r2SCAN run on AuSi31 (Cm) finished: volume = 20.1 Å^3/atom
r2SCAN run on Al3Pd2Ho (10-10) (P6/mmm), slab: large finished: r²SCAN adsorption energy of CO = -1.95 eV
r2SCAN run on Co5O8 (F-43m) finished: formation energy from the elements = -1.22 eV atom⁻¹
r2SCAN run on D019 Fe3Ge (P63/mmc) finished: G = 57 GPa, Young's modulus = 151 GPa
r2SCAN+rVV10 run on Cu2MgSiTe4 (I-42m), (001) surface (remark: may be polar) finished: surface energy = 1.00 J m⁻²
HSE06+D3 run on InZnAgTe3 (Cm) finished: calculated E_gap = 1.14 eV
r2SCAN+rVV10 run on RbSb2Se4 (P-1) (remark: no self-trapped carrier was found) finished: self-trapping energy for holes = 0.00 eV
r2SCAN run on W2Sr3O9 (C2/c), Ni_i finished: Ni–host binding energy for a single guest atom = -2.91 eV, effective volume of one added nickel atom = 14.9 Å³, net cell magnetic moment change ΔM for one added Ni atom = 0.00 μ_B
the study of a defect (r2SCAN, against HSE06's band edges, with one trapped carrier's self-interaction removed) run on zircon (ZrSiO4), V_Zr finished: ΔH_f of the defect at E_F = E_VBM + E_g/2 in its most favorable growth limit = 4.78 eV
r2SCAN run on Zn2Rh3Th (P-3m1) finished: net spin moment = 0.00 μB/atom
r2SCAN+rVV10 run on In2Y4O (I4/mmm) finished: formation energy from the elements = -1.32 eV atom⁻¹
HSEsol run on MgHg15Be16Te32 (I-4) finished: calculated fundamental gap including spin–orbit effects = 1.65 eV, D_calc = 6.95 g/cm³, energy relative to the most stable decomposition products = 17 meV/atom
GW (G0W0@r2SCAN) run on β-SrCN2, start: r²SCAN finished: calculated E_gap = 5.51 eV
r2SCAN run on WRu3Si2 (P4/mmm) finished: calculated E_gap = 0.00 eV
r2SCAN+rVV10 run on ZnSc6Te2 (Pnma) finished: incompressibility = 72 GPa
HSE06 run on GaZnAgSe3 (I-42d) finished: calculated E_g^dir = 1.53 eV, calculated fundamental gap including spin–orbit effects = 1.45 eV